- Cd3Hg2S2Te3(11-20) surface (R3m, #160), film thickness 4.4 Å: mBEEF calculated bandgap energy 1.88 eV
- La2Pd6Al (P-3m1), (10-10) surface, 9.9 Å film: HSE12s calculated bandgap energy 0.00 eV
- V4Mo(0001) surface (R-3m, #166), film thickness 13.0 Å: PBEsol calculated bandgap energy 0.00 eV
- Ta4RhCo(101) surface (P4/mcc, #124), film thickness 7.8 Å: optPBE-vdW calculated bandgap energy 0.00 eV
- AuCu5, (10-10) film, thickness ≈ 12 Å, indexed as {11-20} in the underlying hexagonal cell: HSE06 calculated bandgap energy 0.00 eV
- Ba2SrV2O8 (R-3m, #166): DD-r2SCANH calculated bandgap energy 6.60 eV
- CdZn2S2Se(10-10) surface (P63mc, #186), film thickness 3.4 Å: r2SCAN calculated bandgap energy 2.66 eV
- SrEuAg2Cu2Ge4 (C222, #21): HSE06 calculated bandgap energy 0.00 eV
- RhSn4(010) surface (Ccce, #68), film thickness 11.5 Å: HSE06 calculated bandgap energy 0.00 eV
- Mg3Y2Sc(110) surface (P4/mmm, #123), film thickness 5.2 Å: LDA calculated bandgap energy 0.00 eV
- ScAgSe2 (P-3m1): r2SCAN calculated bandgap energy 0.98 eV
- SrPdZnSn2, (100) film, about 9 Å thick (on the ordered crystal's own axes), with Au for the outermost Pd: MS-B86bl calculated bandgap energy 0.00 eV
- SrCaIr3Rh (R3m, #160): optB88-vdW calculated bandgap energy 0.00 eV
- calcium squarate(110) surface (I41/amd, #141), film thickness 4.9 Å: HISS calculated bandgap energy 6.03 eV
- TlCO2H, (001) film, about 9 Å thick, with S for the outermost O: MS0 calculated bandgap energy 2.57 eV
- CdCoOS(101) surface (P4/nmm, #129), film thickness 10.2 Å: HSE06 (remark: doubtful) calculated bandgap energy 1.82 eV